Computed values

baddeleyite (ZrO2), copper atom occupying a zirconium lattice site, charge 0, spin 1/2, about C1 symmetry, nucleus: Zr with 7 O at 2.08 to 2.18 Å, 2.08 Å from the atom with the most spin | r2SCAN on HSE06 geometries (remark: hardly checked against measurements for such a metal; the isotropic part lacks core polarization; in a test radical the isotropic part was over 25% off the all-electron value) | ⁹¹Zr dipolar hyperfine term T (A∥ = a_iso + 2T): -0.50 MHz
HfZrO4 in Pc, aluminum atom occupying a zirconium lattice site, polar orthorhombic phase, Hf and Zr in alternate (001) planes, charge 0, spin 1/2, about C1 symmetry, nucleus: Zr with 7 O at 2.03 to 2.31 Å, 4.79 Å from the atom with the most spin | DD-PBE0 on HSE06 geometries (remark: a lower, rearranged state exists; the isotropic part lacks core polarization) | ⁹¹Zr dipolar hyperfine term T (A∥ = a_iso + 2T): -0.68 MHz